First-principles data

Mg3N6Ti2V in P-1, no. 2 was studied in DFT-r2SCAN, where its computed least direct gap equals 0.20 eV. Within r2SCAN shifted to the HSE06 gap, CuNa2O8Se2 in P-1, no. 2 is found to have a refractive index at long wavelengths of 1.64, an electronic permittivity of 2.67, a refractive index at 589 nm of 1.65, a birefringence at long wavelengths of 0.096, a birefringence at 589 nm of 0.105 and a Abbe number of 46.